Simulation summary

* Yb:HfO2 in the non-polar Pbcn phase, with Yb on 6.25% of cation sites and compensating V_O on 1.56% of O sites, stress-free, one quasi-random Hf30Yb2O63 cell: HSE06 on r2SCAN+rVV10 geometries (remark: not checked against measurements; 4f levels left out) computed energy gap (counting any defect levels) 5.20 eV
* H interstitial in amorphous In2O3, 180-atom sample no. 3: DD-PBE0 + transition-state theory with r2SCAN prefactors (remark: a learned potential made the glass; the activation energy is too high, to judge by measurements) activation energy of the defect's diffusivity at charge +1, 100 to 400 °C 1.26 eV, lg(D0 / cm² s⁻¹), charge state +1, Arrhenius fit over 100–400 °C -1.6
* HCN* → CN* + H* on the Si-terminated (10-11) surface of hexagonal MoSi2: r2SCAN+rVV10//rev-vdW-DF2 (remark: not checked against measurements; the surface itself rearranges) energy of reaction with all species adsorbed separately 0.26 eV
* amorphous ternary oxide containing indium and zinc in a mole ratio of 1 to 3, Zn atom (neighbours O at 1.94, 1.97, 1.99 and 2.09 Å; nearest metal Zn at 2.94 Å; 2.28 Å from the defect) at interstitial H (charge +1; as a hydroxyl; nearest metals Zn at 2.3 Å, Zn at 2.3 Å, Zn at 2.5 Å, Zn at 2.5 Å and In at 2.6 Å): LAK on r2SCAN geometries (remark: such values missed their lab check; a learned potential made the glass) QCC C_Q for Zn-67 20.2 MHz, quadrupole asymmetry parameter η 0.66